Computed values

Within DD-RSH-CAM, Co on Ti's site in cubic SrTiO3 [Pm-3m] is found to have a Co displacement from the ideal lattice site, charge state +3 of 0.41 Å.